Computed values

When a pair made of Fe replacing Ga and Zn replacing Ga in α-GaN (charge -1, spin 5/2, about Cs symmetry, nucleus: Ga with 4 N at 1.91 to 1.96 Å, 3.19 Å from the atom with the most spin, mean of 2 alike) is calculated with PBEsol on HSE06 geometries, the quadrupole coupling eQVzz/h of ⁶⁹Ga is -10.6 MHz and the net spin on the atom (in its Voronoi cell) is 0.013 electrons.
When a pair made of C replacing O and Mg replacing Ga in beta-Ga$_2$O$_3$ (charge 0, spin 1/2, on the O site with 3 Ga at a mean 1.91 Å and the Ga site with 6 O at a mean 2.00 Å, about C1 symmetry, nucleus: Ga with 3 O at 1.83 to 1.89 Å and 1 C at 1.93 Å, 1.93 Å from the atom with the most spin) is calculated with DFT-HSE06, the quadrupole coupling eQVzz/h of ⁶⁹Ga is -43.9 MHz, the field-gradient asymmetry η is 0.41, the net spin on the atom (in its Voronoi cell) is 0.015 electrons, the net s spin on the atom (in its PAW sphere) is -0.005 electrons and the net d spin on the atom (in its PAW sphere) is 0.013 electrons.